Computed values

| formula | space group | system | method | remark | A_iso(¹¹⁵In) [MHz] | ¹¹⁵In dipolar hyperfine coupling T (A∥ = A_iso + 2T) [MHz] |
|---|---|---|---|---|---|---|
| bixbyite indium oxide | #206 | Mo_{In}-Ga_{In}, charge +2, spin 1/2, on the In site with 6 O at a mean 2.19 Å and the In site with 6 O at a mean 2.19 Å, about C1 symmetry, nucleus: In with 6 O at 2.14 to 2.34 Å, 3.39 Å from the atom with the most spin | PBEsol on HSE06 geometries | the isotropic part lacks core polarization | 103 | 0.85 |